| Crystal | Symmetry | System | Method | Ground-state Bader charge of O [e] | O Bader charge variation ΔQ with respect to the perfect lattice [e] |
|---|---|---|---|---|---|
| monoclinic HfO2 | P21/c | Lu on Hf's site next to Sn on Hf's site, charge -1, atom: O with 1 Sn at 2.00 Å, 1 Hf at 2.08 Å and 1 Lu at 2.16 Å, 2.0 Å from the defect | r²SCAN | -1.31 | -0.01 |